Calculated properties

bare Ru(0001), band of the rock of CH3 bonded to C (2 modes per cell) at the reacting site before the step Et* + H* → C2H6 (earlier: C2H6 dissociates at a bond to H), 1.0 nm² cell
functional: rev-vdW-DF2
remark: not checked against measurements
infrared intensity per cell for polarization perpendicular to the surface: 0.6 km/mol

gaseous ScCp2Br, name: bromobis(cyclopentadienyl)scandium
functional: binary-encounter-Bethe (BEB) theory on Hartree-Fock orbitals with an ωB97M-V threshold
remark: not checked against measurements
maximum total electron-impact ionization cross section: 28.4 Å²
peak position of the electron-impact ionization cross section: 71 eV

amorphous SiO$_{2}$ with an areal OH density of 4.1 groups/nm², reaction O-H* + O-GeI3* → (O)2GeI2* + HI (later ligand exchange; following O-H* + GeI4 → O-GeI3* + HI; the grafted Ge is bonded to one O of the surface), surface supercell of 1.45 nm²
functional: HSE06-D3(BJ)//r²SCAN+rVV10
remark: not checked against measurements; one patch of a glass that a learned potential made
reaction energy to the separated products: 1.27 eV
ΔE(ads. products), pre-desorption reaction energy: 0.81 eV
product desorption energy: 0.46 eV

a-In-Ga-O (cation ratio In:Ga = 3:1), Ga atom (bonded to 5 O; 3.25 Å from the defect) at interstitial H (charge -1; as H on metal; nearest metals In at 1.9 Å, In at 1.9 Å, In at 2.4 Å, In at 3.1 Å and In at 3.2 Å)
functional: r2SCAN
remark: such values missed their lab check; a learned potential made the glass; usually not the lowest form at this charge
⁷¹Ga C_Q: -13.8 MHz
η (EFG): 0.83

F-terminated diamond(100)-(2×1) with one F per dimer atom, etch step H(g) → H (on its neighbour C), with the surface's C-C parted (the first reaction of H• near the C-C back bond of (*C)2(*CF)CF), cell area 1.01 nm²
functional: transition-state theory on ωB97M-V//r²SCAN+rVV10 with a CCSD(T) cluster correction
remark: this method missed its lab check on barriers; a higher saddle may lie on the way; another bond may react more easily; semilocal DFT tends to lower or remove radicals' barriers
log10 of the rate per empty site in s⁻¹ for gas-phase reactant at 1 Torr crossing the barrier at 25 °C: -25.1
log10 of the rate per empty site in s⁻¹ for gas-phase reactant at 1 Torr crossing the barrier at 250 °C: -12.3
log10 of the rate per empty site in s⁻¹ for gas-phase reactant at 1 Torr crossing the barrier at 600 °C: -5.5

sinoite (disilicon dinitride oxide), pair made of a substitutional C impurity at the N site and a substitutional C impurity at the N site, most stable geometry for each charge state
functional: r2SCAN
remark: the supercell may bias an open shell's anisotropy; not checked against measurements
lowest principal elastic dipole moment at charge -1 and E$_{F}$ = E$_{v}$ (positive sign: defect expands the lattice): 7.6 eV
intermediate principal value of the elastic dipole tensor (positive = expansive) for charge state -1, Fermi level at the VBM: 9.9 eV
largest principal value of the elastic dipole tensor in charge state -1 with the Fermi level at the VBM (positive for lattice expansion): 15.0 eV

amorphous Ga-Zn oxide (Ga:Zn = 1:2), O atom (bonded to 1 Ga and 2 Zn; 2.93 Å from the defect) at interstitial H (charge -1; as a hydroxyl; nearest metals Ga at 2.3 Å, Zn at 2.4 Å, Zn at 2.6 Å, Zn at 2.7 Å and Zn at 3.0 Å)
functional: r2SCAN
remark: not checked against measurements; a learned potential made the glass; metals trap two of the electrons, and in HSE06 such forms are almost never as stable as charge +1; includes a lasting rearrangement of the glass; without the cell's charged background, about 0.2 eV higher per unit of positive charge; with the core hole its sign may differ
O 1s binding energy shift in the initial-state approximation, relative to the O mean in the pristine film: -0.51 eV
initial-state chemical shift of the O 1s XPS binding energy from the same atom's defect-free value: 0.28 eV

MoSi$_{2}$ (molybdenum disilicide) (space group I4/mmm), solute Cr atoms, chemical-potential range limited by precipitation of the pure elements or by vacancies forming spontaneously, without other compounds as competing phases
functional: PBEsol on r²SCAN geometries
remark: not checked against measurements; may not be converged with the cell's size; this route is in doubt
activation energy for interstitial diffusion at equilibrium under Mo-rich conditions, referenced to the most stable site: 6.27 eV
activation energy for interstitial diffusion at equilibrium under Si-rich conditions, referenced to the most stable site: 8.07 eV

thermal ALD of Rh on Rh(100) using Rh(CH$_{2}$CHCH$_{2}$)$_{3}$ and O$_{3}$, doses: 10 Pa for 2 s then 100 Pa for 10 s, with 5 s purges
functional: a mean-field microkinetic model on RPBE//rev-vdW-DF2 (worse than guessing on published processes)
remark: this model missed its lab check; the precursor already loosens a ligand as it lands; the model has no sink for the precursor's carbon, so any that stays limits growth; saturation is unsure, as dense layers rebuild the surface; etching; that may be false, as this functional puts deposition too far uphill; the outcome rests on a by-product's vapour pressure, which is very unsure; etching may be this functional's error
net per-cycle Rh growth at 400 °C: -1.4 atoms/nm²

Ir adatom on F-precovered (5.1 per nm²), Si-terminated IrSi(011) (axes b < a < c), A = 1.57 nm²
functional: rev-vdW-DF2
remark: this method missed its lab check on clean surfaces; the surface itself rearranges
formation energy against Ir(s): 1.28 eV
adsorption energy difference from the bare surface (positive if weaker): 0.08 eV

α-PdCl$_{2}$(110), reaction Pd(Me2amd)2* → Pd vacancy + Pd(Me2amd)2(g) (Me2amd = N,N'-dimethylacetamidinate) at a top Pd atom (originally bonded to 4 Cl), cell area 1.55 nm²
functional: HSE06-D3(BJ)//r²SCAN+rVV10
remark: not checked against measurements
desorption energy of the volatile etch product: 4.12 eV

amorphous In-Ga-Zn oxide (In:Ga:Zn = 1:1:2), Zn atom (bonded to 3 O; to 4 O without the defect; 2.27 Å from the defect) at an O vacancy (charge 0; the missing O was bonded to 2 In, 1 Ga and 1 Zn; nearest metals Ga at 1.6 Å, In at 1.9 Å, Zn at 2.3 Å, In at 2.7 Å and Ga at 3.0 Å)
functional: HSE06 on r²SCAN geometries
remark: such values missed their lab check; a learned potential made the glass; includes a lasting rearrangement of the glass
⁶⁷Zn C_Q: 39.4 MHz

4H-silicon carbide, pair made of a native C interstitial and a substitutional S impurity at the C site, 4H polytype, charge +1, spin 1/2, on the hexagonal site of C, about C1 symmetry, nucleus: Si with 4 C at 1.86 to 1.89 Å, 2.25 Å from the atom with the most spin
functional: HSE06
remark: the isotropic part lacks core polarization
²⁹Si a$_{iso}$: -26.4 MHz
anisotropic ²⁹Si hyperfine constant b (A∥ = a + 2b): -2.11 MHz

amorphous Ga$_{2}$O$_{3}$, H atom (neighbours Ga at 1.58 Å (which has 3 O); nearest O at 2.55 and 2.56 Å) at an O vacancy holding one H (charge +1; as H on metal; the missing O was bonded to 3 Ga; nearest metals Ga at 1.9 Å, Ga at 2.2 Å, Ga at 2.6 Å, Ga at 2.7 Å and Ga at 2.9 Å)
functional: r2SCAN
remark: such values missed their lab check, which had only other elements; a learned potential made the glass
quadrupolar coupling C_Q(²H): 0.070 MHz
η (EFG): 0.02

zinc-blende GaP (space group F-43m), Ga on P's site, charge -1, spin 1/2, about Cs symmetry, nucleus: Ga with 3 P at 2.35 to 2.37 Å and 1 Ga at 2.52 Å, 2.52 Å from the atom with the most spin
functional: r²SCAN on HSE06 geometries
N↑ − N↓ in the atom's Voronoi cell: 0.240 electrons

a-In-Zn-O (cation ratio In:Zn = 2:1), In atom (neighbours O at 2.14, 2.14, 2.15, 2.20, 2.29 and 2.31 Å; nearest metal Zn at 2.98 Å; 2.65 Å from the defect) at interstitial H (charge +1; as a hydroxyl; nearest metals Zn at 2.4 Å, In at 2.5 Å, In at 2.6 Å, In at 2.7 Å and Zn at 2.8 Å)
functional: r2SCAN
remark: not checked against measurements; a learned potential made the glass; without the cell's charged background, about 0.2 eV higher per unit of positive charge; with the core hole its sign may differ
In 1s binding energy shift in the initial-state approximation, relative to the In mean in the pristine film: 0.10 eV
initial-state chemical shift of the In 1s XPS binding energy from the same atom's defect-free value: 0.37 eV

periodic bulk crystal of InF$_{3}$ (space group R-3c), etch reaction InF3(s) + Hdmae(g) → InF2(dmae)(g) + HF(g) (dmae = 2-dimethylaminoethoxide)
functional: r²SCAN+rVV10
ΔE$_{overall}$ per atom removed: 2.76 eV

m-zirconia, pair made of a substitutional Y impurity at the Zr site and a substitutional Mg impurity at the Zr site, charge 0, spin 1/2, about C1 symmetry, nucleus: O with 1 O at 1.32 Å, 1 Zr at 2.28 Å and 1 Y at 2.40 Å, 1.32 Å from the atom with the most spin
functional: r²SCAN on HSE06 geometries
remark: in a test radical the isotropic part was over 25% off the all-electron value
¹⁷O isotropic hyperfine coupling constant: -57.1 MHz
A$_{dip}$(¹⁷O) (A∥ = A$_{iso}$ + 2A_dip): -68.4 MHz

HfSiO4 (space group I41/amd), Ge on Hf's site, net spin 1 μB at charge -1 and 0 μB at charge -2
functional: HSE06
remark: one charge is never the lowest (negative U); such barriers missed their lab check, and real ones can be far lower
classical electron capture barrier at charge -1 from the configuration coordinate diagram: 0.57 eV
activation barrier for capture of an electron at charge -1, Marcus model: 0.71 eV
classical hole capture barrier at charge -2 from the configuration coordinate diagram: 2.28 eV
Marcus hole-capture barrier, q = -2: 1.10 eV

stibnite antimony trisulfide, interstitial Cu
functional: r²SCAN+rVV10 with HSE06 band edges
remark: a lower state may be missing; less sure for a partly filled d or f shell; a charge may not be stable
transition level ε(+1/+3) measured from the VBM: 0.10 eV
transition level ε(+1/+3) measured down from the CBM: 1.73 eV

free-standing single layer of 1T-SnS$_{2}$ with one adsorbed cobalt atom
functional: r²SCAN+rVV10+SOC
remark: the adatom has sunk in, nearly as a split interstitial; such values missed their lab check
transition level ε(0/+1) measured from the VBM: 1.31 eV
transition level ε(0/+1) measured down from the CBM: 0.65 eV
vacuum-aligned ε(+1/0): -5.80 eV

gaseous SbH(iPr)2, name: hydridodiisopropylantimony
functional: G0W0@ωB97X-D3(BJ)//ωB97X-D3(BJ)
remark: not checked against measurements
E$_{B}$ of occupied level 2 (numbered from the HOMO, degenerate levels grouped): 9.6 eV
E$_{B}$ of occupied level 3 (numbered from the HOMO, degenerate levels grouped): 10.7 eV
E$_{B}$ of occupied level 4 (numbered from the HOMO, degenerate levels grouped): 12.3 eV
E$_{B}$ of occupied level 5 (numbered from the HOMO, degenerate levels grouped): 13.8 eV
E$_{B}$ of occupied level 6 (numbered from the HOMO, degenerate levels grouped): 14.1 eV
E$_{B}$ of occupied level 7 (numbered from the HOMO, degenerate levels grouped): 14.5 eV

AlN(10-10) surface with each top-layer Al capped by one OH and each top-layer N by one H, band of the antisymmetric deformation of CH3 bonded to Si (6 modes per cell) at the reacting site after the step O-H* + SiMe3(NMe2) → O-SiMe3* + HNMe2, simulation cell of 0.9 nm²
functional: r²SCAN+rVV10
remark: not checked against measurements; the product may have lower forms
infrared intensity per cell for polarization perpendicular to the surface: 4.9 km/mol

zinc-blende gallium arsenide, interstitial F, defect charge +1, concentration 1e20 cm⁻³, carrier-phonon scattering not included
functional: r²SCAN + T-matrix and Boltzmann transport
remark: this method missed its lab check on dopants that give free carriers; the defect's scattering is probably a little low; rough, as an atom is too loosely held to be harmonic; its structure depends on the supercell's size
lattice thermal conductivity at 300 K with defect scattering from force-constant changes only (defect mass neglected): 23.3 W/(m·K)